Calculated properties

TaNb₂Ge₂ in P4/mbm; WC; electronic density of states near the Fermi level (within about 0.2 eV): 0.587 states/eV per atom
D024 TiPt3 in P63/mmc, Cd substituting for Pt (site 1 of 2), 1 in 24; PET-OMat-S (machine-learned potential); ΔE_sub: 1.34 eV
scheelite ScVO₄, Ga on the vanadium site (Ga_{V}), 1 out of 8; PBEsol; total spin magnetic moment of the cell: 2 Bohr magnetons; maximum local spin moment: 0.252 Bohr magnetons
V3Rh5 in Amm2; PBEsol; bulk modulus B0: 269 GPa
Sc₅CSe₄ in I4/m; AM05; electronic density of states near the Fermi level (within about 0.4 eV): 0.476 states/eV per atom
AsP3 in Cm, Sn substituting for As, 1 in 12; optB86b-vdW (remark: doubtful: it includes the strain energy of another functional's geometry); ΔE_sub: -0.04 eV
MgAg₃, (0001)-oriented film, with a thickness of about 7 Å; HISS; electronic density of states near the Fermi level (within about 0.2 eV): 0.359 states/eV per atom
antifluorite Mg₂C(110) surface, t_film = 11.5 Å; PBEsol; surface formation energy: 1.44 J/m²